Q: What does r²SCAN+rVV10 give for the (1 1 8) surface plane of ordered Ge0.75Si0.25S2 (space group P-4m2)?
A: The surface energy is 0.70 J/m².

Task: estimate the an optimally tuned hybrid (PBE-based) result for AsCdIn3Se4 (space group P1).
Answer: tuned share of exact exchange at short range 30.0 % and spread of the Wannier function that it's tuned on 2.75 Å²

Q: What does r2SCAN give for B4SSc3 (space group P-6m2) (spin-orbit: if heavy)?
A: The phonon-limited resistivity at 300 K along the best direction in r2SCAN, with any correction for spin-orbit coupling is 13.53 μΩ cm, the ratio of the highest to the lowest resistivity by direction in r2SCAN, with any correction for spin-orbit coupling is 2.26, the phonon-limited resistivity at 77 K by Ziman's formula in r2SCAN, with any correction for spin-orbit coupling is 0.54 μΩ cm, the rise of the phonon-limited resistivity with temperature at 300 K is 0.521 % per K, the Drude lifetime of the electrons at 300 K in r2SCAN, with any correction for spin-orbit coupling is 17.1 fs and the plasma energy in r2SCAN, with any correction for spin-orbit coupling is 4.15 eV.

Q: What does r2SCAN give for AsKO7P2 (space group P2_1/c)?
A: The shear modulus is 15 GPa and the Young's modulus is 36 GPa.

Q: What does r²SCAN+rVV10 give for ITe2W (space group Pmmn)?
A: The density is 7.91 g/cm³, the energy above competing phases is 74 meV/atom, the cohesive energy is 3.78 eV/atom and the states at Fermi level is 0.36 per eV per atom.

Q: What does r2SCAN give for Ga2HgTe2 (space group P-6m2)?
A: The net magnetic moment is 0.00 μB per atom.

Q: What does PBEsol give for Ca2UO5 (space group P21/c)?
A: The volume is 14.3 Å³ per atom.

Task: estimate the HSE06 with spin-orbit coupling, on the junction's k-mesh result for Bi4Se3S3 (space group Pmc21).
Answer: computed band gap of the junction's crystal, with spin-orbit coupling 1.11 eV

Task: estimate the r2SCAN result for Cs2Sc(HPO3)2Cl (space group P-3m1).
Answer: shear modulus 15 GPa and Young's modulus 37 GPa

Q: What does r²SCAN+rVV10 give for 2H-Te2W (space group P6_3/mmc)?
A: The shear modulus is 32 GPa and the Young's modulus is 77 GPa.
As measured, Te2W (Pmn21) has a Young's modulus of 149.1 GPa (monolayer).

Q: What does r2SCAN give for Ag4CaMg8 (space group I4/mmm)?
A: The formation energy is -0.17 eV per atom.

Q: What does r²SCAN+U give for iseite (Mn2Mo3O8)?
A: The shear modulus is 64 GPa and the Young's modulus is 170 GPa.

Q: What does r²SCAN+rVV10 give for 1T-HfSe2 (space group P-3m1)?
A: The volume is 25.2 Å³ per atom.

Q: What does Meep, on r²SCAN+rVV10 with the gap of HSE06 give for As6Hg4O11 (space group C2/c) (gap: HSE06, wavelength: 225, period: 100, width: 30, height: 150)?
A: The wire-grid extinction ratio at 225 nm is 28.9 dB and the wire-grid transmittance at 225 nm is 41 %.

Task: estimate the strained cells' stresses (r²SCAN+rVV10) result for AlNaTe3 (space group Pnma) (temperature: 600, bands: hse06, carriers: electrons, doping: 19).
Answer: longitudinal modulus, as AMSET was given it 40 GPa

Q: What does Boltzmann equation in r²SCAN give for Cu2SiTe3 (space group Cc) (temperature: 300)?
A: The mean lattice thermal conductivity at 300 K by the Boltzmann equation in r2SCAN is 6.38 W/(m K), the lattice thermal conductivity in its worst direction at 300 K by the Boltzmann equation in r2SCAN is 6.18 W/(m K), the ratio of the best direction's lattice thermal conductivity to the worst's at 300 K by the Boltzmann equation in r2SCAN is 1.09 and the mean width of the phonons, as a share of their frequency, at 300 K by the Boltzmann equation in r2SCAN is 1.31 %.

Q: What does r2SCAN give for Al3Pt6Sc2Ti (space group I4/mmm)?
A: The formation energy is -1.13 eV per atom.

Task: estimate the DD-r²SCANH with spin-orbit coupling result for InPS2Se2 (space group P-4).
Answer: excess of the least direct gap over the band gap by DD-r2SCANH 0.21 eV

Task: estimate the r2SCAN result for B4CScTi2 (space group R-3m).
Answer: resistivity at 300 K 12.7 μΩ cm

Task: estimate the phonons at Γ and the response to a field (r²SCAN+rVV10) result for ordered InAs0.25P0.75 (space group P-43m).
Answer: static permittivity, as AMSET was given it 13.1 and polar phonon's effective energy 39 meV

Task: estimate the AMSET without the carriers' screening of phonons (r²SCAN's bands fitted to HSE06's, with spin-orbit coupling) result for MgSb (space group Pbca) (temperature: 300, bands: hse06, carriers: electrons, doping: 19).
Answer: mobility of electrons at 300 K by AMSET 142 cm²/(V s), mobility of electrons at 300 K by AMSET along the second-best axis 172 cm²/(V s), share of polar phonons in the pure crystal's scattering of electrons at 300 K 96 %, rate at which polar phonons scatter electrons in the pure crystal at 300 K 34.9 per ps, mobility with 10¹⁹ electrons per cm³ at 300 K by AMSET 109 cm²/(V s) and conductivity with 10¹⁹ electrons per cm³ at 300 K by AMSET 174 S/cm

Task: estimate the HSE06 result for ordered CsRb0.5K0.5HfMoN4 (space group P2_1).
Answer: computed band gap 2.85 eV

Q: What does HSE06 give for Hg2InLiTe4 (space group I-4)?
A: The computed least direct gap is 1.15 eV.

Task: estimate the r²SCAN+U result for KNiO2 (space group C2/m).
Answer: shear modulus 65 GPa and Young's modulus 161 GPa